Computed values

Calculations on Tm5Al2Sb [Fmmm, #69] with DFT-r2SCAN yield an average volume per atom of 25 Å^3/atom.